First-principles data

InGaSe3 (Cc), (010) surface, 17.9 Å film | GGA-PBEsol | ionization potential: 5.77 eV